a mean-field microkinetic model on optB88-vdW//rev-vdW-DF2 (worse than guessing on published processes) run on thermal atomic layer deposition of TiSi₂ from TiCl₄ followed by Si₂Cl₆ and then H₂ on the Si/Ti-terminated (131) surface of C54-TiSi₂ (indexed with a < b < c), doses: 10 Pa for 2 s then 100 Pa for 10 s then 100 Pa for 10 s, with 5 s purges (remark: this model missed its lab check; some by-products' volatility is assumed; no growth of TiSi2; that may be false, as this functional puts deposition too far uphill; not yet steady) finished: net growth per cycle (GPC) of Si at 400 °C = -0.29 atoms/nm², net growth per cycle (GPC) of Ti at 400 °C = -0.14 atoms/nm²
a mean-field microkinetic model on r²SCAN+rVV10//rev-vdW-DF2 (worse than guessing on published processes) run on thermal ALD of Ti5Si3 on Si/Ti-terminated Ti5Si3(0001) from Ti(CH3)Cl3, then Si3H8, doses: 10 Pa for 2 s then 100 Pa for 10 s, with 5 s purges (remark: this model missed its lab check; growth from the precursor alone may be false; the model has no sink for the precursor's carbon, so any that stays limits growth; saturation is unsure, as dense layers rebuild the surface; no growth of Ti5Si3, with solid TiC favoured; that may be false, as this functional puts deposition too far uphill) finished: net growth per cycle (GPC) of Si at 100 °C = 0.00 atoms/nm², net growth per cycle (GPC) of Ti at 100 °C = 0.00 atoms/nm²